First-principles data

When B on Si's site next to interstitial Si in diamond cubic Si (Fd-3m) (charge 0, spin 1/2, about Cs symmetry, nucleus: Si with 1 B at 2.02 Å and 3 Si at 2.35 to 2.38 Å, 2.02 Å from the atom with the most spin) is calculated with HSE06 (remark: this charge is never the stable one; the isotropic part lacks core polarization), the isotropic ²⁹Si hyperfine parameter A_iso is -20.7 MHz and the A_dip(²⁹Si) (A∥ = A_iso + 2A_dip) is -0.88 MHz.